Simulation summary

Crystal  Symmetry  System  measured  Functional  Remark  Result
Ca3CuAg2  P4/mmm  -  -  r²SCAN  -  mean atomic volume 24.0 A^3/atom
zirconium tin oxide ZrSnO<sub>4</sub>  Cmmm, No. 65  at 2 GPa  -  PET-OMAD-S (machine-learned potential)  -  mean atomic volume 12.4 A^3/atom
intermetallic Nb<sub>2</sub>Pd  P4/nmm, No. 129  at 2 GPa  -  HSE12s  -  calculated energy gap 0.00 eV
Li2BaGeO4  I-42m  -  -  LDA  doubtful: it includes the strain energy of another functional's geometry  enthalpy of formation -2.47 eV per atom
Mn4Pd3Ni  P4/mmm  -  -  GGA-PBEsol  -  mean atomic volume 13.8 A^3/atom
CdPb<sub>4</sub>STe<sub>4</sub>  R-3m, No. 166  -  -  MACE-MPA-0 (machine-learned potential)  -  lowest optical-branch frequency at the BZ center (negative for an imaginary mode) 24.05 cm⁻¹
barium copper phosphide BaCu<sub>2</sub>P<sub>2</sub>  P4/nmm, No. 129  -  -  PET-OMat-S (machine-learned potential)  -  enthalpy of formation -0.49 eV per atom
niobium nitride Nb<sub>2</sub>N  Pnnm, No. 58  -  Nb2N (phase not stated): formation enthalpy = -252.7 kJ/mol (298 K)  SevenNet-0 (machine-learned potential)  -  enthalpy of formation -0.86 eV per atom
ordered CdAl<sub>0.75</sub>Ga<sub>0.25</sub>AsO  P1, No. 1  -  -  MACE-MPA-0 (machine-learned potential)  -  lowest optical-branch frequency at the BZ center (negative for an imaginary mode) 46.22 cm⁻¹
AgAt<sub>4</sub>In  I-4, No. 82  -  -  LDA  without LO-TO splitting  maximum zone-center phonon frequency (no LO-TO splitting) 156 cm⁻¹
ordered In<sub>0.2</sub>Ga<sub>0.8</sub>P<sub>0.2</sub>As<sub>0.8</sub>  R3m, No. 160  -0.75% biaxial strain in the (0001) plane  -  HSE06  -  mean atomic volume 23.2 A^3/atom
ordered MnRu<sub>2</sub>Al<sub>1.5</sub>In<sub>1.5</sub>  I4/mmm, No. 139  on the lattice of Mn2Fe4Al3In3  -  HISS  -  density of electronic states g(E) within roughly 0.4 eV on either side of the Fermi level 0.307 states/eV per atom; spin polarization around the Fermi energy -17.45 %; maximum atom-resolved spin moment 4.531 Bohr magnetons